Formula & Space group & Theory & Average of the 4 shortest interatomic distances from the Ca site [angstrom] \\
\hline
CaMoO4 & P21/c & hybrid DFT (HSE06) & 2.223 \\
monoclinic Ca₂Zn₂SeS₃ & C2 & DFT (r2SCAN) & 2.790 \\